DFT results

Crystal, Symmetry, System, Theory, Density of states within about 0.2 eV of the Fermi level [states/eV per atom]
TaGe2, -, "(0001) film, about 9 Å thick", BLYP, 0.686
In₂SbBi, P2₁/m, -, DFT (LDA), 0.273
HfZrSe₂Te₂, C2/m, -, rVV10, 0.195
YAgSi, P6̄2m, "(101̄0) slab, 6.0 Å film", DFT-PBEsol, 0.456